Simulation summary

Crystal & Case & Functional & Working capacity (WC) [mmol/g] & Fraction released [%] \\
\hline
SiO$_{2}$ with the CHA topology at 385 K and 1.5 bar & 20% Xe in Kr, emptied to 0.02 bar & PBE-D4 & 1.14 & 81.3 \\